Simulation summary

* methylated amorphous SiO2 (a model of SiOCH), with 2.8 Si-CH3 and 1.4 OH per nm², reaction [CO2]H* + RuO4 → [CO2]ORuO2(OH)* at a full inhibitor layer of HCOOH (bound by HCOOH + OH* → CHO2* + H2O; 1.4 per nm²), 1.45 nm² cell, gas at 10 Pa: transition-state theory on rev-vdW-DF2//r2SCAN+rVV10 (remark: not checked against measurements; one patch of a glass that a learned potential made; the slab may have a lower form; with estimated vibrations) log10 of the net turnover frequency in s⁻¹ at 150 °C, neglecting competing reactions -3.5, log10 of the net turnover frequency in s⁻¹ at 250 °C, neglecting competing reactions -2.7, log10 of the net turnover frequency in s⁻¹ at 350 °C, neglecting competing reactions -2.3
* amorphous Al2O3 with 7.2 F per nm², reaction HfCl4 → HfCl3* + Cl*, 1.11 nm² cell, gas at 10 Pa: transition-state theory on r2SCAN+rVV10 (remark: this method missed its lab check on sticking probabilities; an unconfirmed saddle; includes a rearrangement of the surface; one patch of a glass that a learned potential made; the product can fall back, so it assumes a further step that takes 1 s; the slab has a lower form; with estimated vibrations) log10 of the net turnover frequency in s⁻¹ at 150 °C, neglecting competing reactions 3.7, log10 of the net turnover frequency in s⁻¹ at 250 °C, neglecting competing reactions 2.9, log10 of the net turnover frequency in s⁻¹ at 350 °C, neglecting competing reactions 0.7, log10 of the net turnover frequency in s⁻¹ at 450 °C, neglecting competing reactions -1.4
* a-Si₃N₄ slab terminated by NH₂ (4.3 nm⁻²) and NH (4.3 nm⁻²), reaction N-H* + Ru(tmm)(CO)3 → N-Ru(CO)3(tmm·H)* (Ru(tmm)(CO)3 = tricarbonyl(trimethylenemethane)ruthenium) at a full inhibitor layer of hexafluoroacetylacetone (enol) (bound by Hhfac + NH2* → C5HO2F6* + NH3; 1.7 per nm²), less one molecule per cell,, 1.16 nm² cell, gas at 10 Pa: transition-state theory on HSE06-D3(BJ)//r2SCAN+rVV10 (remark: not checked against measurements; its edge-sharing tetrahedra may be unusually reactive; one patch of a glass that a learned potential made; the product can fall back, so it assumes a further step that takes 1 s; the slab has a lower form; with estimated vibrations) log10 of the net turnover frequency in s⁻¹ at 150 °C, neglecting competing reactions -8.3, log10 of the net turnover frequency in s⁻¹ at 250 °C, neglecting competing reactions -9.3, log10 of the net turnover frequency in s⁻¹ at 350 °C, neglecting competing reactions -10.0
* bare ruthenium(0001), reaction Ru(C6H6)(chd) → C12H13Ru* + H* (by C-H scission; Ru(C6H6)(chd) = (benzene)(1,3-cyclohexadiene)ruthenium) at a full inhibitor layer of acetic acid (bound by AcOH → C2H3O2* + ½ H2; 7.6 per nm²), 1.57 nm² cell, gas at 10 Pa: transition-state theory on optB88-vdW//r2SCAN+rVV10 (remark: not checked against measurements; from a constrained structure, not a true saddle; the final products' energy is unknown; the inhibitors move aside, over an unknown barrier; with estimated vibrations) log10 of the net turnover frequency in s⁻¹ at 150 °C, neglecting competing reactions -72.2, log10 of the net turnover frequency in s⁻¹ at 250 °C, neglecting competing reactions -58.7, log10 of the net turnover frequency in s⁻¹ at 350 °C, neglecting competing reactions -49.4